Computed values

Formula	Case	Functional	Remark	Result
θ-TaN(0001), with a full layer of NH in the places of the next N	Hf atom (in C6H18HfN3; bonded to 3 N, and to 3 N of the surface) of the adsorbed product of the step N-H* + Hf(NMe2)4 → N-Hf(NMe2)3* + HNMe2, coverage 1.12 per nm²	PBEsol ΔSCF on r2SCAN+rVV10 geometries	its lab check passed, but had no case like this; an idealized termination; the program warned about the relaxation's electronic state; the slab is probably too thin, so it may be 0.4 eV off; its calibration, in a metal, may not carry over; the product may have lower forms; less sure for a transition metal in a compound	Hf 4f7/2 core-level binding energy relative to EF (calibrated against one experimental peak) 14.84 eV
fluorinated monoclinic HfO2(-111), with 18.3 F per nm²	surface Hf atom (bonded to 3 O and 5 F, and to N of the adsorbate; 1.6 Å below the adsorbate-free surface's top heavy atom) beside intact adsorbed Zr(NMe2)4, coverage 0.76 per nm²	PBEsol ΔSCF on r2SCAN+rVV10 geometries	its lab check passed, but had no case like this; the surface is metastable, as it has a lower form; its calibration, in a metal, may not carry over; a bond of the surface opens; less sure, as electrons probably drifted into a level that the hole pulls down; less sure for a transition metal in a compound	binding energy Eb of the hafnium 4f7/2 level with respect to the vacuum level of the surface without adsorbates (calibrated to one measured line) 24.40 eV
hydroxylated monoclinic ZrO2(-111), with 4.5 bridging OH per nm²	Hf atom (in C4H12HfN2; bonded to 2 N, and to 4 O of the surface) of the adsorbed product of the step O-H* + O-Hf(NMe2)3* → (O)2Hf(NMe2)2* + HNMe2 (earlier: Hf(NMe2)4 binds at O-H and loses NMe2 as HNMe2), coverage 0.75 per nm²	PBEsol ΔSCF on r2SCAN+rVV10 geometries	its lab check passed, but had no case like this; its calibration, in a metal, may not carry over; the product may have lower forms; less sure for a transition metal in a compound	binding energy Eb of the hafnium 4f7/2 level with respect to the vacuum level of the surface without adsorbates (calibrated to one measured line) 19.67 eV
TiN(111) covered by 2/3 ML O + 1/3 ML OH, both on the N sites that continue the bulk lattice	Hf atom (in C12H35HfN4; bonded to 4 N, and to O of the surface) of reacted Hf(NEtMe)4 (turned into C12H35HfN4 (with H3 from the slab, on O)), θ = 0.62 nm⁻²	r2SCAN ΔSCF on r2SCAN+rVV10 geometries	its lab check passed, but had no case like this; an idealized termination; its calibration, in a metal, may not carry over; other products may be lower; less sure for a transition metal in a compound	Hf 4f7/2 core-level binding energy relative to EF (calibrated against one experimental peak) 17.13 eV
bare Si0.5Ge0.5(100) in the p(2×2) buckled-dimer reconstruction	Hf atom (bonded to 4 Cl, and to 2 Ge of the surface) of intact adsorbed HfCl4, θ = 0.82 nm⁻²	PBEsol ΔSCF on r2SCAN+rVV10 geometries	its lab check passed, but had no case like this; one random arrangement of the alloy; its calibration, in a metal, may not carry over; less sure, as electrons probably drifted into a level that the hole pulls down; less sure for a transition metal in a compound	binding energy Eb of the hafnium 4f7/2 level with respect to the vacuum level of the surface without adsorbates (calibrated to one measured line) 21.65 eV
0.5 ML O(3-fold hollow)/W(110)-(2×1)	Hf atom (in Cl3Hf; bonded to 3 Cl, and to 2 O of the surface) of reacted HfCl4 (split into Cl3Hf (on O and W) and Cl (on W)), θ = 0.88 nm⁻²	r2SCAN ΔSCF on r2SCAN+rVV10 geometries	its lab check passed, but had no case like this; its calibration, in a metal, may not carry over; other products may be lower; less sure for a transition metal in a compound	Hf 4f7/2 core-level binding energy relative to EF (calibrated against one experimental peak) 16.56 eV
bare (110)-oriented molybdenum surface	Hf atom (bonded to 4 O, and to Mo of the surface) of intact adsorbed Hf(OtBu)4, θ = 0.65 nm⁻²	PBEsol ΔSCF on r2SCAN+rVV10 geometries	its lab check passed, but had no case like this; its calibration, in a metal, may not carry over; less sure for a transition metal in a compound	Hf 4f7/2 core-level binding energy relative to EF (calibrated against one experimental peak) 14.97 eV
clean hexagonal La2O3(0001)	Hf atom (bonded to 4 Cl, and to O of the surface) of intact adsorbed HfCl4, θ = 0.83 nm⁻²	HSE06 ΔSCF on r2SCAN+rVV10 geometries	its lab check passed, but had no case like this; its calibration, in a metal, may not carry over; a little less sure, as it converged slowly; less sure for a transition metal in a compound	binding energy Eb of the hafnium 4f7/2 level with respect to the vacuum level of the surface without adsorbates (calibrated to one measured line) 21.67 eV